Q: What does HISS give for near-interface N vacancy in Al₂O₃/GaN(0001) (1.5 Å into the GaN from interface 1, the Ga face, (0001), of GaN against Al2O3) (remark: one site in one model; a metastable level in HSE06; the same calculation in HSE06 missed its lab check)?
A: The 0/-1 CTL relative to the GaN VBM is 3.24 eV.

Task: estimate the HISS result for V_O near the SiO₂/GaN interface on the polar faces of GaN (5.8 Å into the amorphous SiO2 from interface 1, the Ga face, (0001), of GaN against SiO2, at a site bonded to 2 Si) (remark: one site in one model; not converged with the cell's size; the same calculation in HSE06 missed its lab check).
Answer: +2/0 CTL relative to the GaN VBM 2.77 eV

Q: What does HSE06 give for an N vacancy near the interface of pseudomorphic Al0.25Ga0.75N on GaN(0001) (4.1 Å into the Al0.25Ga0.75N from interface 2, the N face, (000-1), of GaN against Al0.25Ga0.75N, at a site bonded to 1 Al + 3 Ga) (remark: one site in one model; one charge is only metastable; this method missed its lab check)?
A: The 0/-1 CTL relative to the GaN VBM is 3.26 eV, the thermodynamic transition level (0/-1), energy below the conduction band edge of GaN is -0.05 eV, the 0/-1 CTL relative to the Al₀.₂₅Ga₀.₇₅N VBM is 3.51 eV and the thermodynamic transition level (0/-1), energy below the conduction band edge of Al₀.₂₅Ga₀.₇₅N is 0.21 eV.

Task: estimate the TASK result for an N vacancy near the interface of Si3N4 on the polar faces of GaN (1.2 Å into the amorphous Si3N4 from interface 1, the Ga face, (0001), of GaN against Si3N4, at a site bonded to 1 Ga + 2 Si) (remark: one site in one model; a metastable level in HSE06; the glass itself may hold the carrier; the same calculation in HSE06 missed its lab check).
Answer: +3/+2 CTL relative to the GaN VBM 0.62 eV